r2SCAN predicts that B6 Y1(100) in Pm-3m, No. 221 has a workfunction of 4.51 eV. Measurements on B6 Y1 (Pm-3m) find a work function of 2.22 eV (extrapolated to 0 K; increases linearly with temperature, thermionic emission). r2SCAN predicts that Be1 Li2 Pd2(0001) in R-3m, No. 166 has a workfunction of 2.52 eV. r2SCAN predicts that Ga1 Si3 Ta5(010) in Pnma, No. 62 has a workfunction of 4.77 eV. r2SCAN predicts that Ni1 Zn3(112) in I4/mmm, No. 139 (NM calculation) has a workfunction of 4.72 eV. r2SCAN gives the (001) surface of RbV4O10 in P-1 a workfunction of 5.35 eV. r²SCAN+rVV10 gives Ba1 S1 Sb2 Th2(001) in P4/nmm, No. 129 a workfunction of 1.68 eV. r²SCAN+D4 gives Nb2 S4 Sb3(001) in P21/m, No. 11 a workfunction of 6.08 eV. r²SCAN+rVV10 gives K1 La4 Te5(0001) in R-3m, No. 166 a workfunction of 1.01 eV. r2SCAN gives Ni1 Sm1 Sn1(210) in Pnma, No. 62 (NM calculation) a workfunction of 3.53 eV. r2SCAN predicts that As3 Co1 Mn2(01-18) in R-3m, No. 166 has a workfunction of 4.67 eV. r2SCAN gives Au5 Cu1 In1(102) in P21/m, No. 11 a workfunction of 4.83 eV. r2SCAN predicts that Ni2 Si1 Zr1(10-12) in P63/mmc, No. 194 has a workfunction of 4.00 eV. r2SCAN predicts that B2 Pd5(10-11) in P-3m1, No. 164 has a workfunction of 4.83 eV. r2SCAN predicts that Eu4 O7 W1(001) in P21, No. 4 has a workfunction of 1.56 eV. r2SCAN gives Cu1 Ni1 Sb2(10-12) in P-3m1, No. 164 (NM calculation) a workfunction of 4.64 eV. r2SCAN gives N1 Zr2(301) in P42/mnm, No. 136 a workfunction of 3.09 eV. r2SCAN gives the (201) surface of Sc2Pt5Al in Pbam a workfunction of 4.52 eV. r2SCAN gives B1 Co3(201) in Pnma, No. 62 a workfunction of 4.70 eV. r2SCAN predicts that the (203) surface of ScTaAl2 in P4/mmm has a workfunction of 4.05 eV. r2SCAN predicts that Al1 Pt8(110) in I4/mmm, No. 139 has a workfunction of 5.48 eV. r2SCAN predicts that Co1 Fe1 P1(210) in Pnma, No. 62 has a workfunction of 4.75 eV. r2SCAN predicts that B1 Co2 Fe1(120) in Pnma, No. 62 has a workfunction of 4.49 eV. r2SCAN predicts that the (0001) surface of Ta5C3N3 in P-31m has a workfunction of 3.88 eV. r2SCAN predicts that Ir5 Si4(010) in P21/m, No. 11 has a workfunction of 4.94 eV. r2SCAN gives the (112) surface of YAu2 in I4/mmm a workfunction of 3.25 eV. r²SCAN+rVV10 predicts that S4 Sc3(0001) in R-3m, No. 166 has a workfunction of 5.54 eV. r2SCAN predicts that Ba1 Ir1 O2(221) in Cmcm, No. 63 has a workfunction of 3.15 eV. r2SCAN gives the (100) surface of Fe4Co in I4/mmm a workfunction of 3.75 eV. r2SCAN gives N1 Pb2 Ti2(0001) in P-3m1, No. 164 a workfunction of 4.54 eV. r2SCAN gives B3 Pd16(310) in C2/c, No. 15 a workfunction of 4.72 eV. r2SCAN predicts that the (112) surface of LaPtGa2 in Cmcm has a workfunction of 3.48 eV. r²SCAN+rVV10 gives the (112) surface of MgRhSb in Pnma a workfunction of 4.26 eV.